Calculated properties

| formula | case | theory | remark | Et − Ev (+3/+2), a-InGaZnO4 [eV] |
|---|---|---|---|---|
| missing O atom with 2 H atoms added, near the boundary of amorphous SiO2 on amorphous InGaZnO4 | 2.2 Å into the amorphous InGaZnO4 from interface 1 | HSE06 hybrid DFT | one site in one model; a metastable level; the glass itself may hold the carrier; the passivant doesn't stay bonded at the defect; includes a wider rearrangement of the stack; this method missed its lab check | 1.88 |